Simulation summary

crystal; space group; method; remark; calculated paramagnetic-phase band gap from dynamical mean-field theory [eV]; DMFT quasiparticle mass enhancement m*/m_b; DMFT Sommerfeld coefficient per mole of formula units [mJ/(mol K²)]; largest instantaneous local magnetic moment along one axis from DMFT [μ_B]; largest long-time local moment (z component, paramagnetic DMFT) [μ_B]
Co2Mg3Dy4; #10; PBEsol+DMFT at 600 K with a fixed double counting, paramagnetic; "4f levels left out; 4f moments left out"; 0.0; 1.19; 24.7; 1.43; 0.27
nickel diantimonide (NiSb2); #58; PBEsol+DMFT at 600 K with a fixed double counting, paramagnetic; -; 0.0; 1.11; 3.6; 0.98; 0.05